| Crystal | Case | Theory | Remark | Quadrupole coupling C_Q of ¹⁷O [MHz] | Field-gradient asymmetry η |
|---|---|---|---|---|---|
| amorphous In-Ga-Zn oxide (In:Ga:Zn = 1:1:4) | O atom (bonded to 1 In, 1 Ga and 2 Zn; 3.90 Å from the defect) at an O vacancy holding two H (charge 0; as two H on metals; the missing O was bonded to 2 Ga and 1 Zn; nearest metals Zn at 1.9 Å, Ga at 1.9 Å, Ga at 2.1 Å, Ga at 3.0 Å and Ga at 3.1 Å) | r2SCAN | such values missed their lab check; a learned potential made the glass; includes a lasting rearrangement of the glass | -1.52 | 0.39 |